First-principles data

crystal & space group & method & minimum optical phonon frequency ω_min at the Γ point (imaginary modes negative) [cm^-1] \\
\hline
Sr2Rh & Fm-3m & optB88-vdW & 105.6 \\